ωB97X-D3(BJ) run on gas-phase silylation TaH3Cp2 + SiH4 → TaH3(SiH3)Cp + CpH finished: Ta-Si distance (new bond in the first product) = 2.53 Å, Ta-Si Mayer bond order (new bond in the first product) = 0.98, Hirshfeld charge on the Ta in the first product = 0.38 e, H-C distance (new bond in the second product) = 1.11 Å, H-C Mayer bond order (new bond in the second product) = 0.92